First-principles data

## Sb<sub>2</sub>Se<sub>2</sub>Te (R3m), two-dimensional structure, 2 layers
PBE+D3(BJ) results
remark: doubtful
VBM depth below vacuum: 4.56 eV

## W2GeSi3 (Amm2), (010) surface, 9.2 Å film
DFT (PBE) results
surface formation energy: 2.05 J/m2

## Ta6NbRu5Cu2 (Pm), neutral Cu-on-Ru antisite (site 5 of 5), 28-atom cell
DFT (r2SCAN) results
DOS within ~0.4 eV of E<sub>F</sub>: 0.610 states/eV per atom

## GeSe (germanium monoselenide), Cu substituting for Ge in a sheet, 1 in 16
DFT (PBEsol) results
length of lattice vector a: 3.882 angstrom
length of lattice vector b: 4.086 angstrom
thickness t measured between outermost atomic centres: 2.987 angstrom
average distance from the impurity site to the 3 nearest atoms: 2.365 angstrom
areal strain based on area per atom: -1.371 %

## Sn2S3Se (Cm)
r2SCAN+D3(BJ) results
volume: 23.8 A^3/atom

## ordered Ge<sub>0.5</sub>Si<sub>0.5</sub>C (P3m1), neutral H interstitial, 36-atom cell
DFT (PBE) results
total spin magnetic moment of the cell: 1 μB
largest on-site spin moment: 0.144 μB

## Zr<sub>2</sub>RuC (P6<sub>3</sub>/mmc), neutral native Ru interstitial, 32-atom cell
DFT (r2SCAN) results
DOS within ~0.4 eV of E<sub>F</sub>: 0.621 states/eV per atom

## In<sub>2</sub>Ga<sub>2</sub>As<sub>3</sub>Sb (Pmm2)
DFT (r2SCAN) results
volume: 27.1 A^3/atom

## ordered Hf<sub>0.5</sub>Ti<sub>0.5</sub>O<sub>2</sub> (P2/c), (001) face, 10.1 Å film
DFT (r2SCAN) results
remark: doubtful: it includes the strain energy of another functional's geometry
surface formation energy: 1.25 J/m2

## CrWB<sub>2</sub> (Amm2), (010) face, 4.5 Å film
rVV10 results
remark: doubtful
calculated VBM–CBM gap: 0.00 eV

## ordered Ta<sub>0.5</sub>Nb<sub>0.5</sub>Co<sub>3</sub> (P4/mmm), Zr substituting for Ta, 1 in 4
DFT (PBE) results
length of lattice vector a: 3.641 angstrom
cell parameter along the c axis: 7.280 angstrom
average distance from the impurity site to the 12 nearest atoms: 2.612 angstrom
ΔV/V (per-atom volumes): 0.795 %

## WS<sub>3</sub> (tungsten trisulphide) (P4/ncc)
rev-vdW-DF2 results
heat of formation: -0.43 eV per atom

## SbBr<sub>3</sub> (antimony tribromide) (C2/m)
DFT (LDA) results
G<sub>VRH</sub>: 7.54 GPa
isotropic Young's modulus in the Voigt–Reuss–Hill (VRH) scheme: 19.73 GPa

## FeNiB2 (Amm2)
DFT (PBEsol) results
DOS within ~0.2 eV of E<sub>F</sub>: 0.457 states/eV per atom
mean Fermi velocity ⟨v<sub>F</sub>⟩: 2.970 10⁵ m/s
spin polarisation of the electronic states near the Fermi level: 5.37 %
largest on-site spin moment: 0.931 μB

## Al (Fm-3m), (111) surface, 7.0 Å film
DFT (r2SCAN) results
surface formation energy: 0.90 J/m2
measured: Al (fcc, Fm-3m): mean surface energy 1.169 J/m² (polycrystal, ultrasonic measurement)

## quartz-type germania, (0001) face, 9.5 Å film
PBEsol+SOC results
E<sub>vac</sub> − E<sub>CBM</sub>: 4.73 eV